Simulation summary

DFT (PBEsol) run on Be/Hf co-substituted wurtzite GaN with cation-site fractions of 4.17% Be and 4.17% Hf, fully relaxed, single Ga44Be2Hf2N48 SQS, single domain (remark: not checked against measurements) finished: piezoelectric modulus e33 = 0.80 C/m2, piezoelectric modulus e31 = -0.41 C/m2, piezoelectric modulus e15 = -0.27 C/m2, e31,f = -0.63 C/m2
LAK on r2SCAN geometries run on 4H-SiC (space group P6₃mc) in which O replaces 6.25% of the Si atoms (3.0×10²¹ cm⁻³), neutral dopants periodically arranged on quasi-cubic sites (4 C neighbors, Cs symmetry), undoped lattice constants from r2SCAN, SOC omitted (remark: not checked against measurements; the structure may be peculiar to so small a cell; another form is close in energy, and other methods may prefer it; the valence band edge is ill-defined) finished: doping shift ΔEv of the lowest-energy component of the split VB edge = -0.396 eV, spectral weight of the lowest sublevel of the split valence band edge = 14 %, energy of the second-lowest VBM-derived level in the doped crystal relative to the undoped VBM = -0.324 eV, spectral weight of the second-lowest sublevel of the split valence band edge = 8 %, doping-induced shift of the third-lowest level into which the valence band edge splits = 0.006 eV, percentage spectral weight of the third-lowest split VBM level = 30 %
DFT (PBEsol) run on Q³ α-cristobalite SiO2(101) surface (4.9 SiOH nm⁻²), band of the C-C stretch of CH bonded to two C and Hf (mixed with the bend of CH bonded to two C and Hf; C-C stretch of CH3 bonded to C; the higher in wavenumber of 2 such; one mode per cell) at the reacting site after the step O-H* + Hf(MeCp)2Me(OMe) → O-Hf(MeCp)Me(OMe)* + MeCpH, cell area 1.6 nm² (remark: not checked against measurements; the product may have lower forms) finished: IR intensity per cell with the field normal to the surface = 3.6 km/mol
HSE06-D3(BJ)//r2SCAN+rVV10 run on Ge(111), with one H on each top Ge atom, etch step (*Ge)SiH3 + H2O(g) → *GeH + SiH3(OH)(g) (H2O breaking the last Si-Ge back bond), 1.25 nm² cell (remark: its k-points omit Γ, so the gap may be too wide) finished: calculated thin-slab bandgap (before the etch step, surface states included) = 1.82 eV, HOMO level of the slab before the etch step (E_vac = 0) = -4.87 eV, lowest unoccupied level of the slab relative to the vacuum level before reaction = -3.05 eV, calculated thin-slab energy gap at the reaction saddle point, taking surface states into account = 1.78 eV, calculated gap between the highest occupied and lowest unoccupied levels of the thin slab, surface states included, after the step and loss of any gaseous product = 1.82 eV, vacuum-aligned highest occupied level of the product slab, free of gaseous products = -4.87 eV
BEEF-vdW on rev-vdW-DF2 geometries run on OH-terminated α-Al2O3(0001) with a bridging OH density of 15.3 nm⁻², ordered monolayer of the aminosilane C15H36N2Si (O-H* + R-SiMe2(NMe2) → O-SiMe2R* + HNMe2, R = 11-aminoundecyl), areal density 2.56 nm⁻², 2-molecule supercell (remark: not checked against measurements) finished: SAM formation energy per molecule vs the unfunctionalized surface and gas-phase precursor (negative if exothermic) = -0.66 eV
PBEsol on rescaled r2SCAN geometries run on TiAl (space group P4/mmm), free-standing 0.93 nm diameter [110] nanowire, indices of the four-atom cell, 12 atoms per repeat, as Al6Ti6 (remark: a lower magnetic state may have been missed) finished: maximum atomic magnetic moment = 0.79 Bohr magnetons, algebraically smallest magnetic moment on any atom (largest moment defined as positive) = -0.79 Bohr magnetons, summed site magnetic moments Σm_i per 12-atom cell = 0.00 Bohr magnetons
r2SCAN meta-GGA run on Al,Gd-codoped polar orthorhombic (Pca2_1) Hf0.5Zr0.5O2 with Al on 6.25% and Gd on 6.25% of the cation sites and compensating vacancies on 3.12% of the O sites, fully relaxed, one Hf14Zr14Al2Gd2O62 SQS, uniform shift-across (SA) switching path through Pbcm, O passing through the cation planes (remark: not checked against measurements) finished: energy barrier for polarization reversal = 161.6 meV per formula unit, total energy change on polarization reversal with the dopant configuration frozen = 5.8 meV per formula unit, spontaneous polarisation along c, taken as half the switched charge = 79.0 μC/cm²
PBEsol on HSE06 geometries run on α-quartz germanium dioxide (space group P3121), F_O-F_O, charge +1, spin 1/2, about C1 symmetry, nucleus: Ge with 3 O at 1.73 to 2.08 Å, part of the defect and with the most spin (remark: this charge is never the stable one; the isotropic part lacks core polarization) finished: a_iso(⁷³Ge) = -897 MHz, ⁷³Ge dipolar hyperfine constant T (A∥ = a_iso + 2T) = -14.1 MHz
r2SCAN+rVV10//rev-vdW-DF2 run on Sc(MeCp)3 adsorbed on Al/Sc-terminated Al3Sc(111) precovered with 6.9 CH3 per nm², surface cell area 2.03 nm² (remark: the same calculation in rev-vdW-DF2 missed its lab check on clean surfaces) finished: adsorption energy (negative values indicate binding) = -0.63 eV
ωB97X-D3(BJ) run on the reactant complex of the gas-phase insertion SiH2I2 + GeH2 → GeH2ISiH2I, singlet finished: relative entropy at 298 K and 1 bar (vs. separated reactants) = -139.6 J/(mol K), q_Hirshfeld (first reactant fragment) = 0.18 e
r2SCAN on HSE06 geometries run on HfO2 (space group Pca21), Ti on Hf's site next to interstitial O, charge +1, spin 1/2, about C1 symmetry, nucleus: Hf with 7 O at 2.03 to 2.25 Å, 4.61 Å from the atom with the most spin (remark: this charge is never the stable one; the electron may be partly the host's own; the isotropic part lacks core polarization) finished: Hf-177 isotropic HFCC = 4.70 MHz, ¹⁷⁷Hf dipolar HFC A_dip (A∥ = A_iso + 2A_dip) = 0.72 MHz
r2SCAN on HSE06 geometries run on 4H-SiC (space group P63mc), vanadium (V, which isn't a vacancy) on Si's site next to a vacancy of Si, 4H polytype, charge -2, spin 1/2, on the hexagonal site of Si and the quasi-cubic site of Si, about C1 symmetry (remark: the ground state is unsure) finished: N↑ − N↓ summed over all C atoms = 1.00 electrons, N↑ − N↓ summed over all Si atoms = 0.03 electrons, N↑ − N↓ summed over all V atoms = -0.03 electrons
r2SCAN meta-GGA run on indium gallium oxide (amorphous, 1 In per 2 Ga), Ga atom (bonded to 5 O; 3.77 Å from the defect) at an O vacancy holding one H (charge -1; as H on metal; the missing O was bonded to 3 In and 1 Ga; nearest metals Ga at 1.8 Å, In at 2.2 Å, In at 2.4 Å, In at 2.7 Å and Ga at 2.8 Å) (remark: such values missed their lab check; a learned potential made the glass; metals trap two of the electrons, and in HSE06 such forms are almost never as stable as charge +1; includes a lasting rearrangement of the glass) finished: ⁷¹Ga quadrupole coupling constant (C_Q) = -9.8 MHz, electric field gradient asymmetry parameter = 0.48
r2SCAN+rVV10//rev-vdW-DF2 run on dissociation of adsorbed Si3H8 into adsorbed SiH3SiH2SiH2 and adsorbed H on Ni-terminated δ-Ni2Si(100), axes ordered b < a < c, at a PF3 precoverage of 2.9 nm⁻², surface cell area 1.05 nm² (remark: the same calculation in rev-vdW-DF2 missed its lab check on clean surfaces' barriers; the layer rearranges into a higher form than its reference, and a lower one may exist; an adsorbate has partly split) finished: Ea,rev (from separately adsorbed products) = 0.39 eV
r2SCAN meta-GGA run on amorphous In2O3, In atom (bonded to 5 O and 1 H; to 6 O without the defect; 2.44 Å from the defect) at interstitial H (charge -1; as H on metal; nearest metals In at 2.0 Å, In at 2.1 Å, In at 2.4 Å, In at 2.8 Å and In at 3.3 Å) (remark: not checked against measurements; a learned potential made the glass; usually not the lowest form at this charge; without the cell's charged background, about 0.2 eV higher per unit of positive charge; with the core hole its sign may differ) finished: In 1s binding energy shift without final-state effects, relative to the In average in the defect-free film = 0.15 eV, initial-state ΔBE(In 1s) vs. the same atom without the defect = 0.13 eV
r2SCAN on rescaled PBEsol geometries run on cubic Ni (nickel) (space group Fm-3m), suspended 0.99 nm diameter [110]-oriented nanowire, 18 atoms per unit cell, T = 300 K, transport along the wire axis (remark: not checked against measurements) finished: G_ball (ΔEF = -0.2 eV) = 13.0 G₀, G_ball (ΔEF = -0.1 eV) = 14.7 G₀, G_ball (ΔEF = +0.1 eV) = 15.0 G₀, G_ball (ΔEF = +0.2 eV) = 15.2 G₀
PBEsol on r2SCAN geometries run on cubic NiSi2 (nickel disilicide) (space group Fm-3m), iridium impurity atoms dissolved, rich limits from the elemental reference phases or the onset of spontaneous vacancy formation, neglecting secondary compound phases (remark: the same calculation in r2SCAN missed its lab check; this route is in doubt) finished: equilibrium activation energy for diffusion by the Ni vacancy mechanism, relative to its most stable site (Ni-rich limit) = 7.40 eV, equilibrium activation energy for diffusion by the Ni vacancy mechanism, relative to its most stable site (Si-rich limit) = 5.39 eV
HSE06 ΔSCF run on HfO2/SiO2 on Si0.5Ge0.5(001) strained to Si, Si atom (bonded to 3 O at 1.62 to 1.67 Å and 1 Si at 2.50 Å; 1.4 Å from the defect's centre; 2.4 Å into the amorphous SiO2 from the Si0.5Ge0.5/SiO2 interface at the channel's upper face) at an O vacancy (charge 0; 2.3 Å into the amorphous SiO2 from the Si0.5Ge0.5/SiO2 interface at the channel's upper face) in a stack (remark: atoms' shifts narrowly missed their lab check; one small model of the interface; the alloy is an ordered stand-in; the frozen core made Si's shifts 12% too large in test molecules; includes this model's interface dipole) finished: Si 2p CLS vs. the mean BE in the defect-free Si0.5Ge0.5 interior = 3.13 eV
r2SCAN meta-GGA run on hexagonal NbSi2 (niobium disilicide) (space group P6222), suspended 1.01 nm diameter [0001]-oriented nanowire, periodic Nb12Si24 cell of 36 atoms, current parallel to the wire, at 300 K (remark: not checked against measurements; partly reconstructed from the ideal cut; magnetic here, unlike the bulk, perhaps spuriously; functionals differ widely on its moments; its moments gain little, and may vanish with more k-points) finished: ballistic Landauer conductance = 3.24 G₀, specific ballistic conductance Gb/A = 0.314 ×10¹⁵ S/m², (G_bal/A)/(G_bal/A)_bulk = 0.928, conductivity normalised by its bulk value at the same constant τ = 0.356, G↑/(G↑ + G↓) in the ballistic limit (↑ = majority spin) = 54 %
optB86b-vdW on r2SCAN geometries run on WC (space group P-6m2), Ga on C's site (remark: not checked against measurements) finished: heat of solution of gallium (references: bulk Ga, diamond-phase carbon) = 5.82 eV
harmonic transition-state theory on RPBE//rev-vdW-DF2 run on CH3OH(ads) → CH2OH(ads) + H(ads) on Ru(0001) with 1.3 nm⁻² of preadsorbed 2,4-dimethylpentadienyl, 1.59 nm² cell, dmpd: 2,4-dimethylpentadienyl finished: log10 of the forward rate constant in s⁻¹ at 200 °C = 4.5, log10 of the forward rate constant in s⁻¹ at 300 °C = 5.8, log10 of the forward rate constant in s⁻¹ at 400 °C = 6.8, common logarithm of the rate constant of the back reaction in s⁻¹ per site, at 300 °C and unit coverages = 6.0
r2SCAN+rVV10 run on a (111) superlattice of perovskite CaTiO3 and CaHfO3, 3 and 1 cation planes in turn, stress-free, space group P21/c (remark: not checked against measurements) finished: effective coordination number of Ti = 6, largest deviation of Ti from its ideal lattice site = 0.03 Å, average length of the bonds to hafnium = 2.059 Å, min. Hf bond length = 2.056 Å, effective coordination number of Hf = 6, largest deviation of Hf from its ideal lattice site = 0.00 Å
CCSD(T)//ωB97X-D3(BJ) run on gas-phase dissociative ionization e⁻ + TaEtCl3 → TaEtCl2 + Cl⁺ + 2 e⁻ (remark: not checked against measurements; a ground state's spin is unsure) finished: thermochemical onset at 0 K = 17.53 eV
rev-vdW-DF2 run on dissociation of adsorbed MoOCl4 into adsorbed MoCl4 and O on H-covered, Si-terminated tetragonal MoSi2(112) (7.3 H nm⁻²), surface cell area 1.24 nm² (remark: the barrier may be too high, as the path starts above the reactants' lowest state; the surface itself rearranges; the layer rearranges into a higher form than its reference, and a lower one may exist) finished: stretched Mo-O bond length in the TS geometry (bond breaking) = 2.64 Å, absolute value of the transition-state imaginary frequency, frozen slab = 63 1/cm, q_Bader(ads) at the TS = -2.62 e, ΔE_ZPE‡ for the forward reaction = -0.01 eV